Calculations on orthorhombic TiO2 (titania) [Pmmn] with r2SCAN meta-GGA yield a shear modulus μ of 51 GPa and a Young's modulus of elasticity of 123 GPa. Measurements on TiO2 (phase not stated) find a shear modulus of 111.5 GPa (ceramic, pore-free) and a Young's modulus of 290 GPa (ceramic).